Calculated properties

r²SCAN gives β-BiTaO4 (01-1) (O-terminated, with O and TaO beneath) a computed gap at face of 3.03 eV.
r²SCAN gives SrTiSi3O9 (11-20) in P-6c2, no. 188 (O-terminated, with half a plane of Si2O6, Si and 2 O beneath) a computed gap at face of 1.28 eV.
r²SCAN gives Sc2ZrN3 (011) in Immm, no. 71 (Sc-terminated, with N and Sc beneath) a work function of 3.4 eV.
r²SCAN gives a substitutional La impurity at the Zr site neighboring a substitutional Sc impurity at the Hf site in HfZrO4 in Pc, no. 7 (alloy in an ordered configuration) a binding energy (positive if they attract) (La_Zr(0) + Sc_Hf(0) → La_Zr–Sc_Hf(0)) of 0.62 eV and a binding energy (positive if they attract) (La_Zr(-1) + Sc_Hf(-1) → La_Zr–Sc_Hf(-2)) of -0.09 eV.
r²SCAN gives a neutral Al vacancy in Ti3AlC in Pm-3m (Al-rich) a unrelaxed formation energy of 3.99 eV and a change of net moment of 0.0 μB.
r2SCAN with HSE06 band edges gives a missing Ag atom in Ag2PO3F in C2/c, no. 15 (on the 4a site, fractional coordinates 0, 0, 0) (remark: further charges may be stable) a unpaired electrons (charge 0) of 1 and a unpaired electrons (charge -1) of 0.00.
HSE06 predicts that a missing O atom in KZr(HPO4)(PO4) in P2/c, no. 13 (4g site at (0.25, 0.29, 0.21)) (remark: further charges may be stable) has a transition level above valence band (+2/0) of 3.16 eV and a transition level below conduction band (+2/0) of 3.01 eV.
r2SCAN with HSE06 band edges predicts that a substitutional N impurity at the S site in Mg2CdZnS4 in I-42m, no. 121 has a transition level above valence band (+2/+1) of 0.34 eV, a transition level below conduction band (+2/+1) of 3.12 eV, a transition level above valence band (0/-1) of 1.11 eV and a transition level below conduction band (0/-1) of 2.35 eV.